AgTiZr, (101)-cut slab, around 10 Å in thickness
functional: HSE12
calculated band gap: 0.00 eV